TASK predicts that Sn_Zn + H near the interface of amorphous Al2O3 on amorphous InGaZn4O7 (0.3 Å into the amorphous InGaZn4O7 from interface 1) (remark: one site in one model; shallow levels aren't counted; its depth differs with its charge) has a stable charge state q at EF = EV (amorphous InGaZn4O7) of 3 e and a stable charge state at the CBM of amorphous InGaZn4O7 of 1 e.

TASK predicts that oxygen-vacancy–hydrogen complex near the interface of an amorphous HfO2 film on amorphous InGaZn4O7 (6.7 Å into the amorphous InGaZn4O7 from interface 1) (remark: one site in one model; shallow levels aren't counted; the passivant doesn't stay bonded at the defect; includes a wider rearrangement of the stack; its depth differs with its charge) has a stable charge state q at EF = EV (amorphous InGaZn4O7) of 3 e and a stable charge state at the CBM of amorphous InGaZn4O7 of 1 e.